Calculated properties

Formula, Symmetry, Case, Functional, Result, lab value
Ti2PBi, P63/mmc, -, DFT (PBEsol), density of states within about 0.2 eV of the Fermi level 0.438 states/eV per atom, -
Sn3Pb2CdTe5Se, "Cm, #8", -, DFT (r2SCAN), mean distance from the Cd site to its 6 nearest neighbours 3.153 Å, -
Pt2HfS6, "C2/m, #12", -, hybrid DFT (HSE06), calculated smallest direct gap 2.166 eV, -
Rb2GeClBr5, "I4mm, #107", "biaxial ε_∥ = +0.8%, (001) plane", DFT (r2SCAN), mean electron mass 0.40 m_e, -
Al4RhCo, "Cmmm, #65", -, DFT (PBEsol), density of states within about 0.2 eV of the Fermi level 0.406 states/eV per atom, -
Cu2Cr4CN, "Pmm2, #25", +1.5% strain applied along the [001] axis, vdW-DF-C09, density of states within about 0.2 eV of the Fermi level 0.779 states/eV per atom; largest spin moment on one atom 0.001 μB, -
Cu11Ir, "C2/m, #12", -, optPBE-vdW, volume 12 Å³/atom, -
CoNi3Pd2, P3m1, on the lattice of CoNi3Cu2, DFT (PBEsol), net moment 0.6 μB/atom, -
BaPd2O4, P21/m, -, mBEEF, mean electron mass 1.88 m_e, -
chalcopyrite MgSiP2, -, "+1% [100] uniaxial strain, lateral dimensions fixed", DFT (PBEsol), "hole mass (harmonic mean over directions) 0.337 m_e; median energy of the optical transitions 4.349 eV; energy relative to the unstrained cell 0.764 meV/atom; uniaxial stress, positive in tension 1.226 GPa", -
SiO2, "P6222, #180", -, DFT (r2SCAN), lattice constant a 5.062 Å; lattice constant c 5.544 Å; density 2.433 g/cm³; mean distance to the nearest neighbour 1.609 Å; shortest distance from Si to another atom 1.609 Å, "a = 5.01, c = 5.446 Å (β-quartz), density 2.533 g/cm³ (β-quartz)"
ZrVW, Imma, -, DFT (r2SCAN), energy of formation -0.1 eV/atom, -